Simulation summary

* c-Si, substitutional Cu atom (CuSi), charge +1, spin 1, about C3v symmetry, nucleus: Si with 3 Si at 2.34 to 2.38 Å and 1 Cu at 2.35 Å, 2.35 Å from the atom with the most spin, mean of 3 alike: hybrid DFT (HSE06) (remark: the ground state is unsure; the isotropic part lacks core polarization) eigenvalue of A(²⁹Si) closest to zero -34.9 MHz, ²⁹Si hyperfine parameter A<sub>2</sub> (principal values ordered by magnitude) -35.7 MHz, ²⁹Si principal hyperfine coupling constant of largest magnitude -84.6 MHz